DFT results

[DFT (LDA)] RhIr3O8 (Cmmm), +1% biaxial strain in the (001) plane: longest O–X distance (X = first-shell neighbor) = 1.985 Å, relative change in the (001) interplanar spacing = -0.671 %
[DFT-PBE] MgFeO2 (Pmmm, No. 47), +0.5% isotropic strain within the (001) plane: longest O–X distance (X = first-shell neighbor) = 2.156 Å, relative change in the (001) interplanar spacing = -0.433 %